| Compound | Symmetry | Functional | Result |
|---|---|---|---|
| ZrW$_{2}$O$_{8}$ (zirconium tungstate) | C2/m, No. 12 | r2SCAN+rVV10 | energy separation between the two highest valence bands 0.15 eV |
| SrAu2Zn3 | C2/m | DFT (r2SCAN) | Sr 4d projected DOS at the Fermi level (states/eV per Sr atom) 0.46; Au 5d projected DOS at the Fermi level (states/eV per Au atom) 0.050; Zn 3d projected DOS at the Fermi level (states/eV per Zn atom) 0.005 |